{"formula": "Ru2CoNiSi8", "sg": "Cm", "case": "+2% uniaxial strain along [010]", "xc": "PBEsol", "N(E) within ~0.4 eV of E_F [states/eV per atom]": 0.315, "strain energy [meV/atom]": 2.586, "uniaxial normal stress (compression negative) [GPa]": 3.124}